| formula | symmetry | theory | theoretical band-gap energy [eV] |
|---|---|---|---|
| Sn2GeI6 | Fddd | hybrid DFT (HSE06) | 2.26 |